Q: What does r2SCAN on HSE06 geometries give for the (B(Si)–Al(Si)) defect complex in diamond cubic Si (charge -1, spin 1/2, about C3v symmetry, nucleus: Si with 4 Si at 2.36 to 2.40 Å, 3.61 Å from the atom with the most spin, mean of 3 alike) (remark: probably depends on the cell's size; the isotropic part lacks core polarization)?
A: The Fermi-contact hyperfine coupling a for silicon-29 is -22.6 MHz and the anisotropic HF interaction constant b for ²⁹Si (defined by A∥ = a + 2b) is -5.91 MHz.